Computed values

According to r2SCAN, a (0001)-oriented AgAl₄ surface [#166] has a surface energy γ of 1.0 J/m2.
According to r2SCAN, a (001)-oriented lead(II) oxide surface [#129] has a surface energy γ of 0.1 J/m2.
At the r2SCAN level, a (0001)-oriented In₆WO₁₂ surface [#148] shows a surface energy γ of 0.8 J/m2.
At the r2SCAN level, a (112̄0)-oriented GdRu₁₅RhGe₁₅ surface [#146] shows a surface energy γ of 1.6 J/m2.
According to r2SCAN, a (101̄1)-oriented Ti₄CoBe₃ surface [#166] has a surface energy γ of 2.6 J/m2.
According to r2SCAN, the (11-1) surface of Ag2SiTe3 [Cc] has a surface energy γ of 0.3 J/m2.
At the r2SCAN level, a (112)-oriented t-triiron boride surface [#82] shows a surface energy γ of 2.6 J/m2.
At the r2SCAN level, the (001) surface of BaPb9W10O40 [I-4] shows a surface energy γ of 0.4 J/m2.
At the r2SCAN level, a (223̄)-oriented Li₂Ta₅Os₃Ir₃Al₂Sn₃ surface [#5] (remark: may be polar) shows a surface energy γ of 2.2 J/m2.
At the r2SCAN+D4 level, a (001)-oriented Nb₃S₂ surface [#139] shows a surface energy γ of 0.2 J/m2.
At the r2SCAN+rVV10 level, a (101̄)-oriented ZnHPTeO₆ surface [#4] shows a surface energy γ of 0.4 J/m2.
At the PBEsol level, a (001)-oriented Ti₂Ir₃Zn surface [#12] shows a surface energy γ of 2.6 J/m2.
At the r2SCAN+rVV10 level, a (001)-oriented Na₅Mg₁₀In₄GaTe₂₀ surface [#4] shows a surface energy γ of 0.4 J/m2.
According to r2SCAN, the (001) surface of EuSc4O6 [Cmcm] has a surface energy γ of 1.1 J/m2.
At the r2SCAN+rVV10 level, a (11̄0)-oriented Na₂ZrGe₂O₇ surface [#2] shows a surface energy γ of 0.9 J/m2.
At the r2SCAN level, a (001)-oriented Mn₃Fe surface [#47] shows a surface energy γ of 1.7 J/m2.
At the r2SCAN+U level, a (210)-oriented Ba₂MgMoO₆ surface [#225] shows a surface energy γ of 1.2 J/m2.
According to r2SCAN, the (001) surface of TaSi2P2SeS [Pnma] has a surface energy γ of 0.9 J/m2.
At the r2SCAN+rVV10 level, the (010) surface of Li2H4TeO6 [C2/m] shows a surface energy γ of 0.5 J/m2.
According to r2SCAN, the (001) surface of Mg2CdS3 [I4/mmm] has a surface energy γ of 0.4 J/m2.
At the r2SCAN level, the (010) surface of ZnMoSi2N4Cl2 [Pc] shows a surface energy γ of 0.0 J/m2.
According to r2SCAN, the (110) surface of Zn2PtO4 [P4122] has a surface energy γ of 1.5 J/m2.
According to r2SCAN+rVV10, a (110)-oriented Cu₂MgI₄ surface [#121] has a surface energy γ of 0.3 J/m2.
According to r2SCAN, a (112̄)-oriented CoSi₃P₃ surface [#8] (spin-restricted) (remark: may be polar) has a surface energy γ of 1.4 J/m2.
According to r2SCAN, a (012)-oriented La₁₆YIr₁₅O₄₈ surface [#2] (remark: may be polar) has a surface energy γ of 1.6 J/m2.
At the r2SCAN level, a (010)-oriented Be₂WMoN₄ surface [#31] (remark: may be polar) shows a surface energy γ of 2.5 J/m2.
At the PBEsol level, a (100)-oriented disilicon dinitride oxide surface [#36] shows a surface energy γ of 2.5 J/m2.
According to r2SCAN+rVV10, a (310)-oriented Zr₂S surface [#58] has a surface energy γ of 1.7 J/m2.
At the r2SCAN level, the (110) surface of Ta3Co4Be7B [Fm-3m] (no spin) shows a surface energy γ of 3.1 J/m2.
According to r2SCAN, a (101̄0)-oriented Sc₂Fe₃Al surface [#194] has a surface energy γ of 1.9 J/m2.
At the r2SCAN level, a (101̄7)-oriented BaIn₃Ta₄O₁₂ surface [#166] shows a surface energy γ of 0.9 J/m2.
At the r2SCAN level, a (112)-oriented Ag₇CuP₈N₁₆ surface [#81] (remark: may be polar) shows a surface energy γ of 1.6 J/m2.